Calculated properties

A neutral Ge vacancy (site 1 of 2) in R8 Ge in R-3 (32-atom cell, from the pure elements) was studied in PET-OMat-S (machine-learned potential), where its formation energy equals 1.41 eV.
Within EDIP (force field), a neutral lattice vacancy (V_Si) (site 3 of 4) in elemental silicon in C2/m, no. 12 (48-site supercell, all Δμ = 0 relative to the elemental phases) is found to have a formation energy of 2.16 eV.
A neutral germanium vacancy (V_Ge) in BaIn2SiGe in I4mm, no. 107 (25-site supercell, all Δμ = 0 relative to the elemental phases) was studied in PET-OMAD-S (machine-learned potential) (remark: doubtful: it relaxed to a cell whose proportions differ from the given one's by over 8%), where its formation energy equals 0.33 eV.
Within PBEsol, a neutral La vacancy in La2O2Se in C2/m (under +1% of biaxial strain in the (10-10) plane, 30-atom cell, from the pure elements) is found to have a formation energy of 10.40 eV.
Within PBE, a neutral zirconium vacancy (V_Zr) in TiZr2N3 in P-3m1, no. 164 (24-site supercell, all Δμ = 0 relative to the elemental phases) is found to have a formation energy of 2.95 eV.
Within PET-OMat-S (machine-learned potential), a neutral scandium vacancy (V_Sc) in In2ScN3 in Cmc21, no. 36 (24-site supercell, all Δμ = 0 relative to the elemental phases) is found to have a formation energy of 9.56 eV.
Neutral carbon on the nitrogen site (C_N) in Hf2CN in P-3m1, no. 164 (36-site supercell, all Δμ = 0 relative to the elemental phases) was studied in RPBE (remark: doubtful: it includes the strain energy of another functional's geometry), where its formation energy equals 1.99 eV.
The neutral nitrogen interstitial (N_i) in dihafnium sulfide in P63/mmc, no. 194 (24-atom host supercell, Hf-rich regime) was studied in PBEsol, where its formation energy equals -3.92 eV.
A neutral nitrogen vacancy (V_N) (site 4 of 4) in Hf2Ti5N7 in P-1, no. 2 (28-site supercell, all Δμ = 0 relative to the elemental phases) was studied in PBEsol, where its formation energy equals 3.07 eV.
Within LDA, a neutral Se-on-Sb antisite in a sheet of InSbSe3 (20-atom cell, from the pure elements) (remark: doubtful: it includes the strain energy of another functional's geometry) is found to have a formation energy of 1.11 eV.
Neutral germanium on the lithium site (Ge_Li) in Li2SrHfGe2 in P-62m, no. 189 (36-site supercell, all Δμ = 0 relative to the elemental phases) was studied in PBEsol (remark: doubtful: it includes the strain energy of another functional's geometry), where its formation energy equals 0.48 eV.
A neutral S vacancy (site 3 of 7) in Hf2Pt2S7Se in P1 (24-atom cell, from the pure elements) was studied in MACE-MPA-0+D3(BJ) (machine-learned potential), where its formation energy equals 1.98 eV.
Within PBE, a neutral zinc vacancy (V_Zn) in CdZnS2 in P3m1, no. 156 (36-site supercell, all Δμ = 0 relative to the elemental phases) is found to have a formation energy of 3.95 eV.
A neutral oxygen vacancy (V_O) (next to 1 Ge and 2 Sn) in Sn2GeSiO8 in C2/m, no. 12 (36-site supercell, all Δμ = 0 relative to the elemental phases) was studied in SevenNet-0 (machine-learned potential), where its formation energy equals 3.93 eV.
A neutral tin vacancy (V_Sn) (site 1 of 2) in HfSn3O8 in C222, no. 21 (36-site supercell, all Δμ = 0 relative to the elemental phases) was studied in r²SCAN, where its formation energy equals 13.00 eV.
Within RPBE+D3, a neutral gallium vacancy (V_Ga) (site 3 of 3) in Ga3AlAs4 in P3m1, no. 156 (32-site supercell, all Δμ = 0 relative to the elemental phases) (remark: doubtful: it includes the strain energy of another functional's geometry) is found to have a formation energy of 3.10 eV.
Within r2SCAN+rVV10, a neutral Nb-on-V antisite in Nb2VCN2 in I4/mmm (30-atom cell, from the pure elements) (remark: doubtful: it includes the strain energy of another functional's geometry) is found to have a formation energy of 0.16 eV.
A neutral gallium vacancy (V_Ga) in GaAl3As3Sb in R3m, no. 160 (32-site supercell, all Δμ = 0 relative to the elemental phases) was studied in PBEsol, where its formation energy equals 2.95 eV.
Within LDA, a neutral Na interstitial in Na3ClI2 in P-3m1 (24-atom cell, from the pure elements) (remark: doubtful: it includes the strain energy of another functional's geometry) is found to have a formation energy of 1.32 eV.
Within LDA, a neutral zirconium vacancy (V_Zr) in hafnium zirconate in P-4m2, no. 115 (24-atom supercell at +2.4% equibiaxial strain parallel to (001), pure elements as reservoirs) (remark: doubtful: it includes the strain energy of another functional's geometry) is found to have a formation energy of 17.10 eV.
Within PBE, neutral silicon on the germanium site (Si_Ge) (next to 4 Ge) in Ge2Si3 in Cm, no. 8 (30-atom host supercell, Si-rich regime) (remark: doubtful: it includes the strain energy of another functional's geometry) is found to have a formation energy of 0.04 eV.
Neutral sodium on the antimony site (Na_Sb) (site 2 of 2) in NaSb in P21/c, no. 14 (32-atom host supercell, Sb-rich regime) was studied in RPBE (remark: doubtful: it includes the strain energy of another functional's geometry), where its formation energy equals 1.20 eV.
The neutral lithium interstitial (Li_i) in 2H ε-gallium monoselenide (32-atom supercell at -0.75% equibiaxial strain parallel to (0001), Se-rich growth conditions) was studied in PET-OMat-S+D3(BJ) (machine-learned potential), where its formation energy equals -1.06 eV.
Within PET-OMAD-S (machine-learned potential), a neutral nitrogen vacancy (V_N) (site 3 of 4) in TaMo2N3 in Pmm2, no. 25 (24-site supercell, all Δμ = 0 relative to the elemental phases) is found to have a formation energy of 1.83 eV.
Within PBE, a neutral Hg-on-Te antisite (site 4 of 5) in Cd4Hg2STe5 in P3m1 (36-atom cell, from the pure elements) is found to have a formation energy of 2.37 eV.
A neutral gold vacancy (V_Au) in TlAuP2 in R3m, no. 160 (28-site supercell, all Δμ = 0 relative to the elemental phases) was studied in r2SCAN+rVV10 (remark: doubtful: it includes the strain energy of another functional's geometry), where its formation energy equals -0.90 eV.
Within PBE, a neutral zirconium vacancy (V_Zr) in ZrPt3Si4 in Pm, no. 6 (32-site supercell, all Δμ = 0 relative to the elemental phases) is found to have a formation energy of 1.76 eV.
A neutral silicon vacancy (V_Si) (site 2 of 5) in CSi7 in Amm2, no. 38 (32-atom host supercell, C-rich regime) was studied in r²SCAN, where its formation energy equals 2.12 eV.
Within PBE, a neutral zirconium vacancy (V_Zr) in B1 zirconium(IV) carbide (32-atom host supercell, C-rich regime) (remark: doubtful: it includes the strain energy of another functional's geometry) is found to have a formation energy of 7.09 eV.
A neutral phosphorus vacancy (V_P) (site 5 of 6) in GaAl5P6 in Cm, no. 8 (36-site supercell, all Δμ = 0 relative to the elemental phases) was studied in PBE, where its formation energy equals 3.97 eV.
Within PBE+D3, a neutral oxygen vacancy (V_O) (next to 1 Cd and 3 In) in CdZnIn4O8 in F-43m, no. 216 (28-site supercell, all Δμ = 0 relative to the elemental phases) (remark: doubtful: it includes the strain energy of another functional's geometry) is found to have a formation energy of 3.47 eV.
Neutral sulfur on the selenium site (S_Se) in ZrHfS2Se2 in P-3m1, no. 164 (24-site supercell, all Δμ = 0 relative to the elemental phases) was studied in r²SCAN (remark: doubtful: it includes the strain energy of another functional's geometry), where its formation energy equals -0.48 eV.